First-principles data

Calculations on Sb-site Ir (Ir(Sb)) (5-fold site) in monoclinic Sb2AsS2 (C2/m) (substituted fraction x = 1/12) with MACE-MPA-0 (machine-learned potential) (remark: doubtful: it includes the strain energy of another functional's geometry) yield a ΔE_sub of 0.79 eV. With HSE06 hybrid DFT, we obtain for In-site Pb (Pb(In)) in monoclinic LiInSi2O6 (C2/c) (substituted fraction x = 1/4) (remark: doubtful: it includes the strain energy of another functional's geometry) a ΔE_sub of 3.07 eV. With DFT-LDA, we obtain for Ag-site Li (Li(Ag)) (6-fold site) in rhombohedral Zr3Ag3S8 (R-3m) (substituted fraction x = 1/6) (remark: doubtful: it includes the strain energy of another functional's geometry) a ΔE_sub of -2.32 eV. With r2SCAN meta-GGA, we obtain for Ga-site Sn (Sn(Ga)) (13-fold site) in rhombohedral YRuCo2Ga4 (R-3m) (substituted fraction x = 1/16) a ΔE_sub of 0.88 eV. With r2SCAN meta-GGA, we obtain for Zn-site Hf (Hf(Zn)) (site 2 of 2) in 4H-zinc sulfide (P6_3mc) (substituted fraction x = 1/16) a ΔE_sub of 1.77 eV. With r2SCAN meta-GGA, we obtain for Zn-site Si (Si(Zn)) in ilmenite-type zinc metatitanate (substituted fraction x = 1/8) (remark: doubtful: it includes the strain energy of another functional's geometry) a ΔE_sub of 0.43 eV. With r²SCAN+SOC, we obtain for Y-site Nb (Nb(Y)) in AlB2-type yttrium diboride (P6/mmm) (substituted fraction x = 1/18) (remark: doubtful: it includes the strain energy of another functional's geometry) a ΔE_sub of -0.50 eV. Calculations on In-site Al (Al(In)) (site 1 of 2) in trigonal ScIn4GaN6 (P3) (substituted fraction x = 1/12) with r²SCAN+SOC (remark: doubtful: it includes the strain energy of another functional's geometry) yield a ΔE_sub of -2.90 eV. Calculations on Ga substituting for Ni in HfNi2Si2 (I4/mmm) (1 in 10) with TM (remark: doubtful: it includes the strain energy of another functional's geometry) yield a ΔE_sub of 1.34 eV. Calculations on Mg-site Ga (Ga(Mg)) (site 3 of 3) in monoclinic Mg3Cd2Zn3S8 (Pm) (substituted fraction x = 1/6) with HSE06 hybrid DFT (remark: doubtful: it includes the strain energy of another functional's geometry) yield a ΔE_sub of 3.05 eV. Calculations on O-site Br (Br(O)) (3-fold site) in M-gadolinium niobate (substituted fraction x = 1/16) with r2SCAN meta-GGA (remark: doubtful: it includes the strain energy of another functional's geometry) yield a ΔE_sub of 5.43 eV. With r2SCAN meta-GGA, we obtain for Cd substituting for Hg in HgZnS2 (P-4m2) (1 in 8) a ΔE_sub of -1.19 eV. With HSE06 hybrid DFT, we obtain for Ge substituting for Si in Au4Si (C2221) (1 in 6) a ΔE_sub of 0.37 eV. Calculations on Se-site S (S(Se)) (site 3 of 7) in triclinic TiMo3Se7Te (P1) (substituted fraction x = 1/14) with vdW-DF-cx (remark: doubtful: it includes the strain energy of another functional's geometry) yield a ΔE_sub of -0.69 eV. Calculations on W substituting for Mn in a sheet of MgMn2O8 (1 in 6) with HSE06 hybrid DFT (remark: doubtful: it includes the strain energy of another functional's geometry) yield a ΔE_sub of -4.16 eV. Calculations on Bi substituting for Sb in La2AsSb (R-3m) (1 in 7) with MACE-MPA-0 (machine-learned potential) yield a ΔE_sub of 0.45 eV.